With PBEsol on rescaled r2SCAN geometries, we obtain for migration of the F interstitial in rhodium aluminide (space group Pm-3m) (remark: not checked against measurements) a migration barrier for 3D diffusion without ZPE correction of 0.43 eV and an activation energy for three-dimensional migration including r2SCAN zero-point energy of 0.42 eV. With r2SCAN+rVV10 on rescaled r2SCAN geometries, we obtain for migration of the C interstitial in iridium (space group Fm-3m) (remark: the same calculation in r2SCAN missed its lab check on diffusivities) a migration barrier for 3D diffusion without ZPE correction of 1.58 eV and an activation energy for three-dimensional migration including r2SCAN zero-point energy of 1.57 eV. Calculations on migration of the B interstitial in titanium disilicide (space group Fddd) with r²SCAN (remark: not checked against measurements) yield a migration barrier for 3D diffusion without ZPE correction of 2.01 eV and an Em (3D diffusion, with ZPE) of 1.99 eV.